Simulation summary

compound; space group; system; functional; theoretical band gap [eV]; experiment
Ca3Na3P2Sb; P-62m; -; AM05; 0.68; -
Au2CsCl2I; P21/m; -; HSE06; 2.43; -
ScInO3; R3c; -; r2SCAN; 3.46; -
Ru2W; P63/mmc; -; HSE06; 0.00; -
Au2NiIr2; R-3m; -; optB88-vdW; 0.00; -
Al3InSb4; Pmm2; -0.8% uniaxial strain along [100]; PBE0; 2.15; -
Li2CsCl3; P-4m2; -; HSE06; 6.84; -
RbCsHOCl; P1; +1.5% biaxial strain in the (001) plane, other dimensions held; GW (G0W0 from HSE06); 6.01; -
PtB3; P-6m2; -; HSE06; 0.00; -
Ba2SeH2; Fmmm; -; HSE06; 3.01; -
Ta2K3PO9; P-3m1; -; evGW0@PBEsol; 4.24; -
B4 MgSe; -; +0.75% uniaxial strain along [1-100]; ωB97X; 8.00; unstrained MgSe (zinc blende, F-43m): band gap 4.05 eV (300 K)
Sr5SSe4; I4/mmm; at 3 GPa; PBEsol; 1.90; -
AgMnInTe3; P1; -3% biaxial strain in the (100) plane; r²SCANh; 1.36; -
Sr2SiN2F2; P-3m1; -; HSE06; 2.58; -
In5N4P; R3m; -2.25% uniaxial strain along [0001]; r²SCAN+D4; 0.00; -
BiSBr; P21/m; +1.6% biaxial strain in the (100) plane, other dimensions held; evGW@r²SCAN; 2.72; unstrained BiSBr (SbSI type, Pnma): band gap 1.88 eV
HgZr2ScN; P4/mmm; -; LDA; 0.00; -
Rb2CsTeF; P4/mmm; -; PBEsol+D3(BJ); 2.18; -
InSbO3; R3m; at 3 GPa; HSE06; 4.60; -
MoSrO4; Cmcm; -; GW (G0W0 from PBEsol); 6.42; -
Si4C3Ge; Pmm2; at 3 GPa; v2-sregTM; 0.00; -
MgTiIrAl; F-43m; +2.4% biaxial strain in the (001) plane; HSE06; 1.51; -
RhLiF4; Cmmm; -1.2% uniaxial strain along [010]; HSE06; 3.63; -
ThLi2K2S4; C2/m; -; PBEsol; 2.58; -
Cd7S6Se; R3m; -; HSE06; 1.68; -
Y6P3TeS2; C2/m; +2.25% shear strain between [100] and [010]; PBEsol; 0.00; -
Rb2CsAsF6; R3; on the lattice of CsRb2SbF6; HSE06; 6.10; -
TlSbTeO6; P312; -2% biaxial strain in the (0001) plane; HSE06; 3.31; -
BN; Fmm2; -; HSE06; 4.62; BN (hexagonal, P63/mmc): band gap 5.96 eV
Sc2Se2Te; Immm; -; AM05; 0.48; -
AlGa2As3; P3m1; -; DD-PBE0; 1.22; -